formula; system; functional; remark; result
atomic Mo adsorbed on Mo(321); -; rev-vdW-DF2; -; "net charge of the adsorbed species by Bader analysis -0.13 e; adsorbate-induced work function change, one adsorbate per 1.11 nm² -0.10 eV; upper end of the adsorbate's harmonic vibrational spectrum 211 cm^-1"
CH2CNC on Ru(0001) with 3.9 preadsorbed N atoms per nm²; simulation cell of 1.02 nm² in the surface plane; rev-vdW-DF2; "the layer rearranges into a higher form than its reference, and a lower one may exist; the search may have missed a lower arrangement of the layer"; "net charge of the adsorbed species by Bader analysis -0.82 e; work function shift upon adsorption -0.09 eV; upper end of the adsorbate's harmonic vibrational spectrum 3064 cm^-1"
SiH3 on fluorinated α-Al2O3(0001) with 15.3 bridging F/nm²; adsorbed as the whole molecule, 0.73 per square nanometre; r²SCAN+rVV10; -; "net charge of the adsorbed species by Bader partitioning 0.02 e; vacuum level shift ΔE_vac due to adsorption 0.01 eV; adsorbate magnetic moment, Hirshfeld spin analysis, magnitude 0.96 Bohr magnetons"
vinyltrimethylsilane adsorbed on α-cristobalite SiO2(101) with 4.9 single silanols per nm²; adsorbed as the whole molecule, 0.61 per square nanometre; r²SCAN+rVV10; -; "net charge of the adsorbed species by Bader partitioning 0.05 e; vacuum level shift ΔE_vac due to adsorption -0.21 eV"
Mo(NMe2)4 adsorbed on Co(0001), with a full layer of H in fcc hollows; coverage 1.19 per nm², intact; r²SCAN+rVV10; -; "net charge of the adsorbed species by Bader partitioning 0.38 e; Δφ upon adsorption -2.30 eV; adsorbate magnetic moment, Hirshfeld spin analysis, magnitude 0.45 Bohr magnetons"
Zr(NMe2)4 adsorbed on chlorinated monoclinic HfO2(-111), with 2.3 terminal Cl and 6.9 bridging Cl per nm²; adsorbed as the whole molecule, 0.76 per square nanometre; r²SCAN+rVV10; -; "net charge of the adsorbed species by Bader partitioning 0.05 e; vacuum level shift ΔE_vac due to adsorption -0.18 eV"
adsorption system BHOC(CF3)(CHC(CF3)(O)) on iridium (111); -; rev-vdW-DF2; some starts fell apart, so it may be short-lived; "net charge of the adsorbed species by Bader analysis -0.46 e; adsorbate-induced work function change, one adsorbate per 1.61 nm² 0.21 eV; upper end of the adsorbate's harmonic vibrational spectrum 3020 cm^-1"
MoH2 on the Si-terminated (110) surface of Mo5Si3; -; rev-vdW-DF2; -; "net charge of the adsorbed species by Bader analysis -0.43 e; adsorbate-induced work function change, one adsorbate per 1.01 nm² -0.33 eV; upper end of the adsorbate's harmonic vibrational spectrum 1308 cm^-1"
NH3 coadsorbed with acac on Rh(111) (acac preadsorbed at 1.9 nm⁻²); 1.57 nm² cell, acac: acetylacetonate; rev-vdW-DF2; -; "net charge of the adsorbed species by Bader analysis 0.20 e; work function shift upon adsorption -0.27 eV; upper end of the adsorbate's harmonic vibrational spectrum 3445 cm^-1"